Computed values

1. orthorhombic germanium(II) sulfide (Pnma), (1 0 1) surface, outermost layer half a plane of Ge, subsurface Ge and S: r²SCAN+rVV10 azimuthally averaged tensile surface stress 0.8 N/m
2. TiBi (P63/mmc), (0001) surface, ending in half a plane of Bi over Ti: r²SCAN azimuthally averaged tensile surface stress 0.3 N/m